Simulation summary

* [MoO(C$_3$H$_2$O$_4$)(OH)(H$_2$O)$_2$] in aqueous solution, distorted octahedral, doublet, ligand bound by 2 carboxyl O; ligand, in any protonation state: malonate: ωB97M-V/SMD//B3LYP-D4 with no outer waters Wiberg bond order, Mo–carboxyl O (minimum) 0.49, largest Wiberg index of the Mo–O bonds to carboxyl donor atoms 0.57, Mo–oxo Wiberg bond index 1.96, Wiberg index for the molybdenum–hydroxide bond 0.77, lowest Mo–OH2 Wiberg bond index 0.17, maximum Mo–OH₂ Wiberg bond index 0.32